Simulation summary

Calculations on HfO2 in the polar orthorhombic Pca2_1 structure doped with Si at 3.12% of cation sites and containing uncompensated O vacancies at 1.56% of O sites (zero external stress, one special quasi-random Hf31SiO63 cell, domain-wall-free switching with interchange of the spacer and polar layers) with HSE06 on r2SCAN+rVV10 geometries (remark: another path to the same state is lower) yield a computed E_gap (at the transition state) of 2.77 eV. With ωB97M-V/SMD//B3LYP-D4 with no outer waters, we obtain for the aqueous conversion of [MnCl4(H2O)2]⁻ (octahedral, quintet) to [MnCl4(H2O)]⁻ (square pyramidal, quintet) (equation balanced using liquid H2O) (remark: not checked against measurements) a standard Gibbs energy difference (products − reactants) at 25 °C of -0.1 kJ mol⁻¹.